Simulation summary

C28H32ClCuN8S4 [I-4]
functional: r²SCAN+rVV10 shifted to the HSE06 gap
refractive index in the long-wavelength limit: 1.79
electronic dielectric constant: 3.20
refractive index at 589 nm: 1.84
birefringence Δn at long wavelengths: 0.050
birefringence at a wavelength of 589 nm: 0.064
Abbe coefficient: 21